Simulation summary

Ag3PSe4 in #215 by WC => DOS within ~0.2 eV of E_F 0.206 states/eV per atom